At the PBE level, the (010) surface of TiSi [Cmmm] (8.2 Å film) (remark: doubtful: it includes the strain energy of another functional's geometry) shows an E_surf of 1.15 J/m^2.